First-principles data

r²SCAN run on ScNi2Si2 (I4/mmm), (001) surface, no spin finished: surface energy σ = 1.93 J/m^2
r2SCAN+rVV10 run on hexagonal rubidium magnesium iodide(10-10) surface (P6_3/mmc) finished: surface energy σ = 0.13 J/m^2
r2SCAN, harmonic run on trigonal Ti2SnO6 (P-31m) finished: softest optical mode frequency at the Γ point (r2SCAN, negative for an unstable mode) = -27 1/cm, r2SCAN frequency of the highest-lying Γ phonon before the LO-TO correction = 743 1/cm, minimum r2SCAN phonon frequency at cell-doubling zone-boundary points (negative if imaginary) = 48 1/cm, r2SCAN most negative phonon frequency (0 if no imaginary modes) = -27 1/cm, phonon cutoff frequency from r2SCAN = 770 1/cm
HSE run on orthorhombic Y3VO6 (Cmc2_1) finished: enthalpy of formation = -3.43 eV atom⁻¹
r²SCAN run on cubic LaRhTe (F-43m) finished: largest squared coupling factor of the thickness-shear mode = 0.5 %, max. clamped-film piezoelectric constant e31,f = 0.25 C/m², maximum energy harvesting figure of merit e31,f²/ε = 0.3 GPa
r²SCAN run on trigonal Ti10GeSb6 (P-31m) finished: modulus of rigidity (G) = 66 GPa, tensile modulus = 167 GPa
r2SCAN+rVV10 run on NaRhO2 (P63/mmc) finished: modulus of rigidity (G) = 65 GPa, tensile modulus = 169 GPa
r²SCAN run on Ca3Ga2O6 (P21/c), (111) surface finished: VBM depth below vacuum = 5.43 eV